Crystal & Space group & Case & Theory & Remark & Calculated E$_{gap}$ [eV] \\
\hline
In$_2$Al$_3$P$_5$ & R3m & (11-20) facet, 6.0 Å slab & HSE06 & - & 1.18 \\
ZrTa$_2$Ru$_4$Ga & C2/m & - & HSE06 & - & 0.00 \\
HfPdCuGa & F-43m & (110) facet, 4.4 Å slab & HSE06 & - & 0.00 \\
La$_2$PdAs & Cmcm & (001) facet, 8.7 Å slab & HSEsol & - & 0.00 \\
Au2In3 & - & (0001) film, about 13 Å thick, with Pd for the outermost In & PBEsol & - & 0.00 \\
HfMoSn2Se8 & C2/m & sheet, 2 layers & PBEsol+DMFT & not the ground state & 0.00 \\
Li$_4$Al$_3$GaSe$_8$ & I-4m2 & - & HSE06 & - & 2.61 \\
RbNaZnS$_2$ & C2/c & - & LDA & - & 2.03 \\
CaSc2O4 & Cmcm & - & PBE0-1/3 & - & 6.13 \\
In$_3$Ga$_2$As$_3$Sb$_2$ & F222 & - & HSE06 & - & 0.23 \\
Zr$_4$SnPN$_2$ & P-6m2 & (11-20) facet, 8.3 Å slab & r2SCAN & - & 0.00 \\
NbW2 & P-3m1 & (10-10) surface, 7.8 Å film & LDA & - & 0.00 \\